Computed values

## Ni3Ir5 [Cmmm]
SevenNet-0 (machine-learned potential) results
remark: without LO-TO splitting
highest phonon wavenumber at q = 0 (without LO–TO splitting): 215 cm⁻¹

## CH8N4O4S [P-1], at 2 GPa
optB88-vdW results
computed E_g (direct): 5.281 eV

## Sn3GeTe4 [P2/c]
mBJ results
optical transition energy (median): 1.653 eV

## cubic perovskite TiPbO3
r2SCAN results
length of lattice vector a: 3.940 Å
density ρ: 8.231 g cm⁻³
⟨d_NN⟩: 2.133 Å
observed: a = 3.961 Å (cubic perovskite); TiPbO3 (perovskite, P4mm): density 8.014 g/cm³ (from unit-cell volume)

## PbSn2HgSe4 [Imma], Imma order with 62% unlike pairs
HSEsol results
remark: doubtful
density of states within about 0.4 eV of the Fermi energy: 0.155 states/eV per atom

## SnCdPb2Te4 [Cccm], ε_[100] = -0.8%, uniaxial
PBEsol results
density of states within about 0.4 eV of the Fermi energy: 0.133 states/eV per atom
energy relative to the unstrained structure: 0.344 meV/atom
σ_uniaxial (tensile > 0): -0.401 GPa

## Al6N4PAs [P3m1]
SevenNet-0 (machine-learned potential) results
remark: doubtful: it relaxed to a cell whose proportions differ from the given one's by over 8%; without LO-TO splitting
highest phonon wavenumber at q = 0 (without LO–TO splitting): 711 cm⁻¹

## AuIn3Sb4 [P4/mmm]
r2SCAN results
density of states within about 0.2 eV of the Fermi energy: 0.515 states/eV per atom

## In2Zn2S5 [R3m], -2.25% biaxial (11-20) strain at constant perpendicular cell length
HSE06+D3 results
computed E_g (direct): 1.314 eV
energy relative to the unstrained structure: 10.20 meV/atom
mean in-plane stress σ_∥ (positive = tensile): -3.500 GPa
observed: unstrained In2Zn2S5 (IIIa, R3m): band gap 2.65 eV (77 K, direct, E perpendicular to c, reflection)

## IrCs2F5 [P4/mmm]
HSE06 results
remark: doubtful
electron band mass: 0.62 m₀

## AgNCO [R3m], in the NaNCO lattice
PBEsol results
⟨d_NN⟩: 1.484 Å
Ag-site bond length averaged over the 6 nearest neighbours: 2.473 Å

## Pd2AuAl [P4/mmm]
SOGGA results
computed E_g: 0.00 eV